Simulation summary

- W4Sn2Te7SSe4 in P1: r2SCAN+rVV10 (remark: doubtful: it includes the strain energy of another functional's geometry) energy of mixing ΔE_mix (reference states: W2SnS4Se2 and W2SnTe4Se2, both in space group Cm) 7.098 meV per atom
- LiBaInCl6 in P312: PET-MAD-S 1.6 (machine-learned potential) C44 16.34 GPa, Poisson's ratio νH in the Hill approximation 0.322, longitudinal sound velocity vl (polycrystalline) 3.707 km/s, S-wave velocity of the polycrystalline material 1.901 km/s, elastic-constant Debye temperature TD 208.9 K
- AuAg5 in P4/mmm: DFT-PBEsol average volume per atom 17 Å^3/atom
- IrPdGe2(100) surface in Pmn21, thickness t = 3.6 Å: DFT-HSE06 work function φ 4.8 eV
- Al3BN2P2(11-20) surface in P3m1, thickness t = 8.2 Å: PET-MAD-S 1.6 (machine-learned potential) surface energy σ 0.7 J m⁻²
- Pb3SnS4 in P21/m, Sb substituting for Pb (site 2 of 3), 1 in 12: DFT-r2SCAN substitution energy 1.6 eV
- CoPTe in Pmn21, (100) surface, 7.2 Å film: DFT-HSE06 (remark: doubtful) calculated minimum direct band gap 0.533 eV
- stishovite (SiO2), Na_Si defect, with 25% sodium: DFT-PBEsol total spin magnetic moment of the cell 3 Bohr magnetons, largest local spin magnetic moment μ_spin 0.571 Bohr magnetons
- MgY2Pd3Al4 in P-4m2, neutral Y vacancy, 40-atom cell, from the pure elements: DFT-r2SCAN formation energy 3.8 eV
- wolframite-type ZnMoO4, Mn_Mo defect, site fraction 1/4: TM total spin magnetic moment of the cell 1 Bohr magnetons, largest local spin magnetic moment μ_spin 2.265 Bohr magnetons
- CrMn2C in Cmcm, neutral O_i defect, calculated in a cell of 24 atoms: DFT-r2SCAN N(E) within ~0.4 eV of EF 0.867 states/eV per atom
- zincblende AlP in F-43m, Se_Al defect, site fraction 1/27: DFT-r2SCAN (remark: doubtful) total spin magnetic moment of the cell 0.250 Bohr magnetons, largest local spin magnetic moment μ_spin 0.045 Bohr magnetons